formula  case  functional  remark  QCC C_Q for Zn-67 [MHz]  quadrupolar asymmetry
glassy InGaZnO₄  Zn atom (neighbours O at 1.91, 2.01, 2.07 and 2.34 Å; nearest metal Ga at 2.98 Å; 2.04 Å from the defect) at an O vacancy (charge +2; the missing O was bonded to 1 In, 1 Ga and 1 Zn; nearest metals Zn at 2.0 Å, Ga at 2.3 Å, In at 2.5 Å, Ga at 3.1 Å and Ga at 3.3 Å)  HSE06 on r²SCAN geometries  such values missed their lab check; a learned potential made the glass  39.9  0.15